Computed values

PBE run on rock salt zinc oxide (space group No. 225), +4.5% [110]/[001] shear strain finished: energy difference ΔE with respect to the unstrained lattice = 5.271 meV per atom, τ = 3.678 GPa
MACE-MPA-0 (machine-learned potential) run on monoclinic titanium orthosilicate (TiSiO₄) (space group No. 3), ε_biax = +3% in the (100) plane, all other strains zero finished: energy difference ΔE with respect to the unstrained lattice = 4.748 meV per atom, average in-plane stress (tensile positive) = 1.646 GPa
EAM (force field) run on orthorhombic Fe1 Ni1 Pd1 Pt1 (space group No. 25), +3.6% equibiaxial strain in (001) finished: energy difference ΔE with respect to the unstrained lattice = 11.46 meV per atom, average in-plane stress (tensile positive) = 3.232 GPa
LDA run on hexagonal Re1 S2 Se2 W1 (space group No. 187), uniaxial [11̄00] strain of +2% (remark: doubtful: it includes the strain energy of another functional's geometry) finished: energy difference ΔE with respect to the unstrained lattice = 17.01 meV per atom
PET-MAD-S 1.6 (machine-learned potential) run on monoclinic scandium tantalate (ScTaO₄) (space group No. 4), +1% [100] uniaxial strain, lateral dimensions fixed finished: energy difference ΔE with respect to the unstrained lattice = 1.212 meV per atom, longitudinal stress in uniaxial tension (+) or compression (−) = 3.548 GPa
PET-OMat-S (machine-learned potential) run on monoclinic ordered Sn₀.₅Si₀.₅O₂ (space group No. 3), uniaxial [010] strain of +1% finished: energy difference ΔE with respect to the unstrained lattice = 0.161 meV per atom, longitudinal stress in uniaxial tension (+) or compression (−) = 0.325 GPa
MACE-MPA-0 (machine-learned potential) run on orthorhombic ordered WGe₀.₆Si₁.₄ (space group No. 42), +0.75% equibiaxial strain in (001) finished: energy difference ΔE with respect to the unstrained lattice = 2.758 meV per atom, average in-plane stress (tensile positive) = 4.139 GPa
rigid-ion Morse (force field) run on MgZn5O6 (space group P-4m2), +1.5% uniaxial strain along [100] finished: energy difference ΔE with respect to the unstrained lattice = 0.760 meV per atom, longitudinal stress in uniaxial tension (+) or compression (−) = 1.348 GPa
MACE-MPA-0 (machine-learned potential) run on MnCoAl2 (space group P4/mmm), +2.4% biaxial strain in the (110) plane, other dimensions held finished: energy difference ΔE with respect to the unstrained lattice = 12.21 meV per atom, average in-plane stress (tensile positive) = 6.191 GPa
GFN1-xTB (tight binding) run on SiGe (space group P3m1), -0.8% biaxial strain in the (0001) plane finished: energy difference ΔE with respect to the unstrained lattice = 1.568 meV per atom, average in-plane stress (tensile positive) = -1.366 GPa
PBE run on SnSi4C5 (space group P3m1), +0.5% biaxial strain in the (11-20) plane finished: energy difference ΔE with respect to the unstrained lattice = 0.825 meV per atom, average in-plane stress (tensile positive) = 2.317 GPa
PBEsol run on MgZnO2 (space group C2), +0.75% uniaxial strain along [010] finished: energy difference ΔE with respect to the unstrained lattice = 0.096 meV per atom, longitudinal stress in uniaxial tension (+) or compression (−) = 0.421 GPa
PET-OMat-S+D3(BJ) (machine-learned potential) run on monoclinic ordered W₀.₅Mo₀.₅S₁.₇₅Se₀.₂₅ (space group No. 8), -1.2% equibiaxial strain in (100) finished: energy difference ΔE with respect to the unstrained lattice = 4.123 meV per atom, average in-plane stress (tensile positive) = -3.195 GPa
PET-OMAD-S (machine-learned potential) run on monoclinic As6 Sb1 Sn5 (space group No. 8), -0.5% equibiaxial strain in (100) finished: energy difference ΔE with respect to the unstrained lattice = 0.244 meV per atom, average in-plane stress (tensile positive) = -0.221 GPa
rigid-ion Morse (force field) run on rhombohedral Al1 Mg1 O4 Sc1 (space group No. 160), uniaxial [112̄0] strain of +1.6% finished: energy difference ΔE with respect to the unstrained lattice = 1.491 meV per atom, longitudinal stress in uniaxial tension (+) or compression (−) = 2.719 GPa
r2SCAN+D4 run on rhombohedral Bi5 Sb3 (space group No. 160), +1.6% [112̄0] uniaxial strain, lateral dimensions fixed finished: energy difference ΔE with respect to the unstrained lattice = 2.047 meV per atom, longitudinal stress in uniaxial tension (+) or compression (−) = 1.260 GPa
rigid-ion Morse (force field) run on tetragonal germanium dioxide, uniaxial [100] strain of +1% finished: energy difference ΔE with respect to the unstrained lattice = 0.970 meV per atom, longitudinal stress in uniaxial tension (+) or compression (−) = 3.302 GPa
rigid-ion Morse (force field) run on SnO2 (space group C2), -1% biaxial strain in the (001) plane finished: energy difference ΔE with respect to the unstrained lattice = 0.771 meV per atom, average in-plane stress (tensile positive) = -0.393 GPa
PBEsol run on rhombohedral Hf1 Li8 O6 (space group No. 148), +2.4% equibiaxial strain in (112̄0) finished: energy difference ΔE with respect to the unstrained lattice = 5.936 meV per atom, average in-plane stress (tensile positive) = 4.524 GPa
MACE-MPA-0 (machine-learned potential) run on monoclinic Nb1 O8 Ti3 (space group No. 12), uniaxial [100] strain of -2.4% finished: energy difference ΔE with respect to the unstrained lattice = 2.312 meV per atom, longitudinal stress in uniaxial tension (+) or compression (−) = -2.689 GPa
RPBE run on trigonal As2 In3 P1 (space group No. 156), ε_biax = +3% in the (0001) plane, all other strains zero finished: energy difference ΔE with respect to the unstrained lattice = 18.09 meV per atom, average in-plane stress (tensile positive) = 2.979 GPa
PET-OMAD-S (machine-learned potential) run on monoclinic Mo1 O6 Re1 (space group No. 11), +2.25% [001]/[010] shear strain (remark: doubtful) finished: energy difference ΔE with respect to the unstrained lattice = 4.250 meV per atom, τ = 4.523 GPa
PBE run on monoclinic ordered In₀.₂₅Ga₀.₅Al₀.₂₅P (space group No. 8), -1% equibiaxial strain in (010) finished: energy difference ΔE with respect to the unstrained lattice = 2.315 meV per atom, average in-plane stress (tensile positive) = -1.609 GPa
MACE-MPA-0 (machine-learned potential) run on rhombohedral Cd1 Sb2 Sn1 (space group No. 160), uniaxial [11̄00] strain of -0.75% finished: energy difference ΔE with respect to the unstrained lattice = 0.160 meV per atom, longitudinal stress in uniaxial tension (+) or compression (−) = -0.188 GPa
MACE-MPA-0 (machine-learned potential) run on CoNi3Si4 (space group Pm), +1.5% shear strain between [100] and [010] finished: energy difference ΔE with respect to the unstrained lattice = 1.089 meV per atom, τ = 1.944 GPa
r2SCAN+D3(BJ) run on monoclinic Cd2 O4 Sn1 Zn1 (space group No. 6), -2.4% equibiaxial strain in (001) finished: energy difference ΔE with respect to the unstrained lattice = 6.009 meV per atom, average in-plane stress (tensile positive) = -2.507 GPa
PET-OMAD-S+D3(BJ) (machine-learned potential) run on rhombohedral B2 Hg1 O6 Sr2 (space group No. 166), -1% equibiaxial strain in (0001) finished: energy difference ΔE with respect to the unstrained lattice = 2.048 meV per atom, average in-plane stress (tensile positive) = -2.680 GPa
SevenNet-0 (machine-learned potential) run on tetragonal Ge1 Mn1 Te4 Tl2 (space group No. 121), -1.2% equibiaxial strain in (001) finished: energy difference ΔE with respect to the unstrained lattice = 1.002 meV per atom, average in-plane stress (tensile positive) = -0.413 GPa
PBE run on cubic cesium calcium chloride, +1.5% equibiaxial strain in (110) finished: energy difference ΔE with respect to the unstrained lattice = 1.960 meV per atom, average in-plane stress (tensile positive) = 0.626 GPa
bond-order (force field) run on orthorhombic ordered Cd₀.₈Zn₀.₂Te (space group No. 44), -2% equibiaxial strain in (001) finished: energy difference ΔE with respect to the unstrained lattice = 4.460 meV per atom, average in-plane stress (tensile positive) = -1.099 GPa
LDA run on TlScS2 (space group P63/mmc), -1% biaxial strain in the (0001) plane finished: energy difference ΔE with respect to the unstrained lattice = 1.624 meV per atom, average in-plane stress (tensile positive) = -1.227 GPa
MACE-MPA-0 (machine-learned potential) run on tetragonal ordered In₀.₂₅Ga₀.₅Sc₀.₂₅N (space group No. 111), +2% [100] uniaxial strain, lateral dimensions fixed finished: energy difference ΔE with respect to the unstrained lattice = 2.562 meV per atom, longitudinal stress in uniaxial tension (+) or compression (−) = 3.058 GPa